- Sr<sub>3</sub>Sn<sub>2</sub>N<sub>2</sub> [No. 11]: r2SCAN+rVV10 tin 5s occupation number per atom 1.5, barycentre of the filled part of the Sn 5s band referenced to the Fermi energy -6.87 eV, tin 5p occupation number per atom 2.7, barycentre of the filled part of the Sn 5p band referenced to the Fermi energy -2.16 eV, nitrogen 2p occupation number per atom 4.6, barycentre of the filled part of the N 2p band referenced to the Fermi energy -2.09 eV
- La<sub>3</sub>Rh<sub>2</sub>Pt<sub>7</sub> [No. 166]: r2SCAN lanthanum 5d occupation number per atom 2.1, barycentre of the filled part of the La 5d band referenced to the Fermi energy -3.28 eV, lanthanum 4f occupation number per atom 0.2, barycentre of the filled part of the La 4f band referenced to the Fermi energy -2.39 eV, rhodium 4d occupation number per atom 8.3, barycentre of the filled part of the Rh 4d band referenced to the Fermi energy -2.21 eV
- Mg<sub>5</sub>BiSb<sub>2</sub> [No. 71]: r2SCAN+rVV10 bismuth 6s occupation number per atom 1.9, barycentre of the filled part of the Bi 6s band referenced to the Fermi energy -10.84 eV, bismuth 6p occupation number per atom 4.6, barycentre of the filled part of the Bi 6p band referenced to the Fermi energy -2.34 eV, antimony 5s occupation number per atom 1.8, barycentre of the filled part of the Sb 5s band referenced to the Fermi energy -9.50 eV
- PaRuIn [No. 12]: r2SCAN protactinium 6d occupation number per atom 3.0, barycentre of the filled part of the Pa 6d band referenced to the Fermi energy -2.89 eV, protactinium 5f occupation number per atom 1.7, barycentre of the filled part of the Pa 5f band referenced to the Fermi energy -1.89 eV, ruthenium 4d occupation number per atom 7.1, barycentre of the filled part of the Ru 4d band referenced to the Fermi energy -3.00 eV
- PdPt<sub>2</sub>B [No. 62]: r2SCAN palladium 4d occupation number per atom 9.2, barycentre of the filled part of the Pd 4d band referenced to the Fermi energy -2.92 eV, platinum 5d occupation number per atom 8.9, barycentre of the filled part of the Pt 5d band referenced to the Fermi energy -3.65 eV, boron 2p occupation number per atom 2.4, barycentre of the filled part of the B 2p band referenced to the Fermi energy -5.53 eV
- Ru<sub>2</sub>GeSb [No. 26]: r2SCAN antimony 5s occupation number per atom 1.5, barycentre of the filled part of the Sb 5s band referenced to the Fermi energy -10.28 eV, antimony 5p occupation number per atom 3.1, barycentre of the filled part of the Sb 5p band referenced to the Fermi energy -4.20 eV
- La3Ga3Al2 [Cmcm]: r2SCAN gallium 4p occupation number per atom 2.3, barycentre of the filled part of the Ga 4p band referenced to the Fermi energy -1.99 eV, aluminum 3p occupation number per atom 2.1, barycentre of the filled part of the Al 3p band referenced to the Fermi energy -2.24 eV
- LaSi<sub>3</sub> [No. 194]: r2SCAN lanthanum 5d occupation number per atom 2.3, barycentre of the filled part of the La 5d band referenced to the Fermi energy -3.45 eV, lanthanum 4f occupation number per atom 0.3, barycentre of the filled part of the La 4f band referenced to the Fermi energy -1.41 eV, silicon 3p occupation number per atom 2.6, barycentre of the filled part of the Si 3p band referenced to the Fermi energy -4.18 eV
- Ti(HAsO4)2·H2O [P21/c]: r2SCAN+rVV10 titanium 3d occupation number per atom 1.9, mean energy of the filled titanium 3d states measured from the valence band edge -3.10 eV, hydrogen 1s occupation number per atom 0.3, mean energy of the filled hydrogen 1s states measured from the valence band edge -6.16 eV, arsenic 4s occupation number per atom 0.5, mean energy of the filled arsenic 4s states measured from the valence band edge -8.50 eV
- GdEr<sub>4</sub>Al<sub>15</sub> [No. 166]: r2SCAN aluminum 3p occupation number per atom 2.0, barycentre of the filled part of the Al 3p band referenced to the Fermi energy -3.30 eV
- La<sub>2</sub>Zn<sub>2</sub>Ga [No. 65]: r2SCAN gallium 4s occupation number per atom 1.3, barycentre of the filled part of the Ga 4s band referenced to the Fermi energy -5.87 eV, gallium 4p occupation number per atom 2.4, barycentre of the filled part of the Ga 4p band referenced to the Fermi energy -1.41 eV
- Mg<sub>14</sub>CoVO<sub>16</sub> [No. 123]: r2SCAN+U cobalt 3d occupation number per atom 7.2, mean energy of the filled cobalt 3d states measured from the valence band edge -4.60 eV, vanadium 3d occupation number per atom 3.6, mean energy of the filled vanadium 3d states measured from the valence band edge -1.09 eV, oxygen 2p occupation number per atom 5.5, mean energy of the filled oxygen 2p states measured from the valence band edge -4.98 eV
- Al2SiO4F2 [Pnma]: r2SCAN aluminum 3p occupation number per atom 0.6, mean energy of the filled aluminum 3p states measured from the valence band edge -4.55 eV, silicon 3p occupation number per atom 0.9, mean energy of the filled silicon 3p states measured from the valence band edge -4.42 eV, oxygen 2p occupation number per atom 5.2, mean energy of the filled oxygen 2p states measured from the valence band edge -2.77 eV
- MnPd<sub>2</sub> [No. 62]: r2SCAN manganese 3d occupation number per atom 5.4, barycentre of the filled part of the Mn 3d band referenced to the Fermi energy -3.14 eV, palladium 4d occupation number per atom 9.4, barycentre of the filled part of the Pd 4d band referenced to the Fermi energy -2.79 eV
- Ti<sub>4</sub>CuAlN<sub>2</sub> [No. 187]: r2SCAN titanium 3d occupation number per atom 2.7, barycentre of the filled part of the Ti 3d band referenced to the Fermi energy -2.38 eV, copper 3d occupation number per atom 9.7, barycentre of the filled part of the Cu 3d band referenced to the Fermi energy -3.05 eV, aluminum 3p occupation number per atom 2.4, barycentre of the filled part of the Al 3p band referenced to the Fermi energy -2.87 eV
- CsCd4As3 [P4/mmm]: r2SCAN+rVV10 arsenic 4p occupation number per atom 4.6, mean energy of the filled arsenic 4p states measured from the valence band edge -2.35 eV
- C<sub>4</sub>H<sub>9</sub>FeN<sub>2</sub>O<sub>2</sub>S [No. 12]: r2SCAN+rVV10 nitrogen 2p occupation number per atom 2.9, mean energy of the filled nitrogen 2p states measured from the valence band edge -6.50 eV, hydrogen 1s occupation number per atom 0.6, mean energy of the filled hydrogen 1s states measured from the valence band edge -4.73 eV, iron 3d occupation number per atom 6.5, mean energy of the filled iron 3d states measured from the valence band edge -1.80 eV
- AgZn<sub>8</sub>Ga<sub>6</sub> [No. 148]: r2SCAN gallium 4p occupation number per atom 2.5, barycentre of the filled part of the Ga 4p band referenced to the Fermi energy -4.10 eV
- C<sub>10</sub>H<sub>15</sub>CuN<sub>3</sub>O<sub>4</sub> [No. 2]: r2SCAN+rVV10 carbon 2p occupation number per atom 2.6, mean energy of the filled carbon 2p states measured from the valence band edge -5.39 eV, oxygen 2p occupation number per atom 4.7, mean energy of the filled oxygen 2p states measured from the valence band edge -4.27 eV
- AgRhAsO6 [P-31c]: r2SCAN silver 4d occupation number per atom 9.4, barycentre of the filled part of the Ag 4d band referenced to the Fermi energy -2.96 eV, rhodium 4d occupation number per atom 6.8, barycentre of the filled part of the Rh 4d band referenced to the Fermi energy -3.87 eV, arsenic 4s occupation number per atom 0.7, barycentre of the filled part of the As 4s band referenced to the Fermi energy -9.74 eV
- Y<sub>8</sub>NiSe<sub>4</sub>S<sub>3</sub> [No. 166]: r2SCAN yttrium 4d occupation number per atom 2.1, nickel 3d occupation number per atom 8.8, barycentre of the filled part of the Ni 3d band referenced to the Fermi energy -2.24 eV, selenium 4p occupation number per atom 4.7, barycentre of the filled part of the Se 4p band referenced to the Fermi energy -4.76 eV, sulfur 3p occupation number per atom 4.7
- Cr2AsTe6 [P-31m]: r2SCAN+rVV10 chromium 3d occupation number per atom 4.9, barycentre of the filled part of the Cr 3d band referenced to the Fermi energy -2.10 eV, arsenic 4s occupation number per atom 1.9, barycentre of the filled part of the As 4s band referenced to the Fermi energy -10.96 eV, arsenic 4p occupation number per atom 3.1, barycentre of the filled part of the As 4p band referenced to the Fermi energy -4.04 eV
- La<sub>2</sub>Cu<sub>3</sub>Zn [No. 69]: r2SCAN lanthanum 5d occupation number per atom 2.5, barycentre of the filled part of the La 5d band referenced to the Fermi energy -2.16 eV, lanthanum 4f occupation number per atom 0.2, barycentre of the filled part of the La 4f band referenced to the Fermi energy -1.66 eV, copper 3d occupation number per atom 9.7, barycentre of the filled part of the Cu 3d band referenced to the Fermi energy -3.20 eV
- Zr<sub>4</sub>CP<sub>2</sub>N [No. 164]: r2SCAN nitrogen 2p occupation number per atom 4.1, barycentre of the filled part of the N 2p band referenced to the Fermi energy -4.86 eV